First-principles data

Formula & System & Method & Remark & Sole stable charge state within the In₀.₅Ga₀.₅As band gap [e] \\
\hline
As vacancy near the interface of Al₂O₃ on cation-terminated In₀.₅Ga₀.₅As(001) & Al₂O₃ on the lower cation-terminated (001) side of In₀.₅Ga₀.₅As, interface 2, site 1.9 Å into the In₀.₅Ga₀.₅As with a coordination shell of 2 Ga and 2 In & DFT (r2SCAN) & one site in one model; shallow levels aren't counted; includes a wider rearrangement of the stack & 1 \\